NbFe2Ni9 (P4/mmm)
functional: r2SCAN
average volume per atom: 11.3 Å³ per atom

La-Ni-Ga compound LaNi2Ga2 (I4/mmm)
functional: r2SCAN
average volume per atom: 17.3 Å³ per atom